When MgAl2Se4 (space group #121) is calculated with r2SCAN+D3(BJ) (remark: doubtful: it includes the strain energy of another functional's geometry), the formation energy is -1.14 eV per atom.
We ran LAK on Y2CuIn (space group #225) (remark: doubtful: it includes the strain energy of another functional's geometry) and found that its formation energy is -0.38 eV per atom.
We ran PBEsol on Ti2GeN (space group #166) and found that its formation energy is -1.28 eV per atom.
We ran PBEsol on W2Se5O (space group I4/mmm) and found that its formation energy is -0.10 eV per atom.
We ran SevenNet-0 (machine-learned potential) on Ni3In2Bi (space group #187) and found that its formation energy is -0.11 eV per atom.
We ran SevenNet-l3i5 (machine-learned potential) on HfPtZn (space group #63) and found that its formation energy is -0.86 eV per atom.
We ran LDA on KNaYScTe4 (space group P2/m) and found that its formation energy is -1.34 eV per atom.
When ordered HgS0.8Se0.2 (space group #139) is calculated with HSE06, the formation energy is -0.03 eV per atom.
We ran r²SCAN on GaAl2B2N5 (space group #44) and found that its formation energy is -1.05 eV per atom.
When Zr2Ir3In2 (space group #166) is calculated with optB88-vdW (remark: doubtful: it includes the strain energy of another functional's geometry), the formation energy is -0.65 eV per atom.
We ran r²SCAN on Ba4BiTeSBr (space group I-4m2) and found that its formation energy is -1.98 eV per atom.
When ordered BaSrTiSe3.5S0.5 (space group #1) is calculated with WC (remark: doubtful: it includes the strain energy of another functional's geometry), the formation energy is -1.68 eV per atom.
When HfNbRuZn (space group #139) is calculated with PBEsol, the formation energy is -0.23 eV per atom.
When ScSb3S6 (space group #148) is calculated with r2SCAN+SOC (remark: doubtful: it includes the strain energy of another functional's geometry), the formation energy is -0.73 eV per atom.
When IrCoCuAl (space group #216) is calculated with r²SCAN, the formation energy is -0.28 eV per atom.
When Ni2Ga2Sn (space group #164) is calculated with PBEsol, the formation energy is -0.30 eV per atom.
We ran mBEEF on TiSnPtSe6 (space group #156) (remark: doubtful: it includes the strain energy of another functional's geometry) and found that its formation energy is -0.60 eV per atom.
We ran PET-OMat-S (machine-learned potential) on ordered Ba1.5Sr0.5N2I (space group #1) and found that its formation energy is -1.03 eV per atom.
When HfSiCSn (space group #160) is calculated with r²SCAN, the formation energy is 0.52 eV per atom.
When ordered Sc0.75In0.125Ga0.125N (space group #160) is calculated with PBEsol, the formation energy is -1.53 eV per atom.
When Pb3Sb2S4Te2 (space group #166) is calculated with r²SCAN (remark: doubtful: it includes the strain energy of another functional's geometry), the formation energy is -0.46 eV per atom.
We ran rev-vdW-DF2 on Ta2AuZn (space group #35) (remark: doubtful: it includes the strain energy of another functional's geometry) and found that its formation energy is -0.09 eV per atom.
We ran r2SCAN+rVV10 on SrNbO3 (space group I4/mcm) (remark: doubtful: it includes the strain energy of another functional's geometry) and found that its formation energy is -3.09 eV per atom.
We ran r2SCAN+SOC on ZrPd5Ga (space group #123) and found that its formation energy is -0.76 eV per atom.
We ran r²SCAN on BaLa3Pd (space group #221) and found that its formation energy is -0.17 eV per atom.
When AgCu2AuSn2 (space group I4mm) is calculated with PBEsol+D3 (remark: doubtful: it includes the strain energy of another functional's geometry), the formation energy is -0.06 eV per atom.
When Hf2TaReS4Se4 (space group #12) is calculated with LDA (remark: doubtful: it includes the strain energy of another functional's geometry), the formation energy is -1.01 eV per atom.
We ran PBEsol on NbWCuAl3 (space group R3m) and found that its formation energy is -0.26 eV per atom.
When Ta2S5 (space group #12) is calculated with MACE-MPA-0 (machine-learned potential), the formation energy is -0.68 eV per atom.
When Mg2STe (space group R3m) is calculated with LDA, the formation energy is -1.11 eV per atom.
When InAl3N3Sb (space group #6) is calculated with PET-OMAD-S (machine-learned potential), the formation energy is -0.52 eV per atom.
We ran r2SCAN+D3(BJ) on LiBa4AgC2O10 (space group #121) (remark: doubtful: it includes the strain energy of another functional's geometry) and found that its formation energy is -2.29 eV per atom.